Computed values

With DFT (PBEsol), we obtain for the (11-20) facet of trigonal KNaGe2As2 (P3m1, #156) (d_slab = 7.6 Å) an ionization potential (IP) of 3.18 eV.
Calculations on the (010) surface of YScInN3 (Pmmn) (7.1 Å film) with DFT (PBEsol) yield an ionization potential (IP) of 3.89 eV.
Calculations on the (010) surface of GaAlS2Se (Cm) (7.5 Å film) with WC yield an ionization potential (IP) of 5.75 eV.
With DFT-LDA, we obtain for a two-dimensional crystal of monoclinic MnPtSe4 (C2/m, #12) (1 ML) (remark: not the ground state) an ionization potential (IP) of 5.45 eV.
With DFT (r2SCAN), we obtain for the (010) surface of V2Ti2O7 (C2/m) (4.3 Å film) an ionization potential (IP) of 4.43 eV.
With EV93, we obtain for the (10-11) surface of SrBi2O6 (P63/mcm) (8.8 Å film) an ionization potential (IP) of 6.80 eV.
With hybrid DFT (HSE06), we obtain for the (001) surface of RbTlAu2I4 (I222) (13.0 Å film) an ionization potential (IP) of 6.68 eV.
With hybrid DFT (HSE06), we obtain for the (110) facet of orthorhombic K3NbO2S2 (Fmm2, #42) (d_slab = 17.2 Å) an ionization potential (IP) of 5.97 eV.
With r2SCAN+D3(BJ)-ATM, we obtain for the (100) facet of orthorhombic silver thioarsenate (Pmn21, #31) (d_slab = 11.6 Å) an ionization potential (IP) of 5.90 eV.
Calculations on the (311) facet of cubic calcium fluoride (Fm-3m, #225) (d_slab = 9.8 Å) with DFT (r2SCAN) yield an ionization potential (IP) of 7.79 eV. As measured, CaF2 (Fm-3m) has an ionisation energy of 11.96 eV (printed as work function, Fermi energy plus half the gap).
Calculations on a two-dimensional crystal of rhombohedral MgSnGe2O6 (R3, #146) (1 ML) with HISS (remark: doubtful) yield an ionization potential (IP) of 6.94 eV.
Calculations on the (11-20) facet of rhombohedral Cs4HgP2 (R-3m, #166) (d_slab = 9.2 Å) with hybrid DFT (HSE06) yield an ionization potential (IP) of 2.59 eV.